Simulation summary

## tetragonal KTl(HF2)2 (I422)
DFT (r2SCAN) results
mean Bader charge (K): 0.90 e
mean Bader charge (Tl): 0.89 e
mean Bader charge (H): 0.73 e
mean Bader charge (F): -0.81 e

## tetragonal Mg2CdZnO4 (I-42m)
DFT (r2SCAN) results
shear modulus: 37.6 GPa
Young's modulus: 102 GPa
Poisson ratio: 0.36
density: 4.71 g/cm³
hydrostatic bulk modulus: 125 GPa
universal anisotropy index: 2.3

## C21H14F2OS (P21)
r2SCAN+rVV10 results
electron mass (at 3° from [101]): 1.6 m_e
electron mass (along [10−1]): 4.8 m_e
electron mass (along b): 6.6 m_e

## FeAu2 (I4/mmm)
DFT (r2SCAN) results
reflectance (450 nm): 63 %
reflectance (550 nm): 60 %
reflectance (633 nm): 66 %
reflectance (650 nm): 66 %

## orthorhombic Eu5Pt4 (Pnma)
DFT (r2SCAN) results
electrons per atom (filled shells, Eu 5d): 1.5
band centre from the Fermi level (filled shells, Eu 5d): -2.57 eV
electrons per atom (filled shells, Eu 4f): 6.8
band centre from the Fermi level (filled shells, Eu 4f): -0.26 eV
electrons per atom (filled shells, Pt 5d): 9.1
band centre from the Fermi level (filled shells, Pt 5d): -2.94 eV

## SrEuTiO4 (I4mm)
DFT (r2SCAN) results
volume: 13 Å³/atom

## monoclinic Na2Ca2US6 (C2/m)
r2SCAN+rVV10 shifted to the HSE06 gap results
refractive index at 589 nm (nearly perpendicular to the ab plane): 2.34
refractive index at 589 nm (at 8° from a): 2.46
refractive index at 589 nm (along b): 2.52

## tetragonal Fr2TlZrOF5 (I4mm)
DFT (r2SCAN) results
hole mass (in the ab plane): 11 m_e
hole mass (along c): 0.40 m_e

## LiP7 (I41/acd)
DFT (r2SCAN) results
hole mass (in the ab plane): 4.0 m_e
hole mass (along c): 1.5 m_e

## tetragonal YNiIrGe2 (I-4m2)
DFT (r2SCAN) results
net magnetic moment: 0.0 μB/atom

## cubic IrInSn (F-43m)
hybrid DFT (HSE06) results
calculated band gap: 0.0 eV

## trigonal Ag2Sc2ZrS6 (P-31m)
DFT (r2SCAN) results
field gradient Vzz (Zr): -0.46 ×10²¹ V/m²
field gradient's asymmetry (Zr): 0.00
quadrupole coupling size (Zr): 1.97 MHz
highest NQR line (Zr): 0.592 MHz
field gradient Vzz (S): -3.25 ×10²¹ V/m²
field gradient's asymmetry (S): 0.31